1. ordered ZnS0.5Te0.5 [P3m1], -2.25% uniaxial strain along [1-100], other dimensions held: PBEsol mean nearest-neighbour distance 2.395 Å, shortest S–neighbor distance in the first coordination shell 2.291 Å, maximum first-shell S–neighbour separation r_max 2.403 Å
2. Fe4TiY [F-43m], on the lattice of YHfFe4: PBEsol (remark: doubtful) mean nearest-neighbour distance 2.619 Å, mean distance d_avg of the 16 nearest atoms from the Ti site 2.945 Å
3. Nb5HfN6 [P-6m2], +2.4% uniaxial strain along [11-20], other dimensions held: PBEsol mean nearest-neighbour distance 2.197 Å, shortest Nb–neighbor distance in the first coordination shell 2.180 Å, maximum first-shell Nb–neighbour separation r_max 2.229 Å
4. SnSe, nanosheet: PBE mean nearest-neighbour distance 2.715 Å, thickness d from the bottommost to the topmost atom 2.716 Å, cell parameter a 4.308 Å, mean distance d_avg of the 5 nearest atoms from the Sn site 2.980 Å
5. SnCdO2 [P2_1/m], on the lattice of MgSnO2: r2SCAN+D3(BJ) mean nearest-neighbour distance 2.068 Å, mean distance d_avg of the 4 nearest atoms from the Cd site 2.248 Å
6. W3V2Zr [Cmmm], on the lattice of TaV2W3: LDA mean nearest-neighbour distance 2.569 Å, mean distance d_avg of the 14 nearest atoms from the Zr site 2.969 Å
7. Ga2Sc2YN5 [Immm], on the lattice of YSc2Al2N5: PBEsol mean nearest-neighbour distance 2.147 Å, mean distance d_avg of the 6 nearest atoms from the Ga site 2.202 Å
8. Bi4Sb2Te9 [C2/m], -4.5% uniaxial strain along [010], other dimensions held: PBE+D3(BJ) mean nearest-neighbour distance 3.030 Å, shortest Te–neighbor distance in the first coordination shell 2.973 Å, maximum first-shell Te–neighbour separation r_max 3.223 Å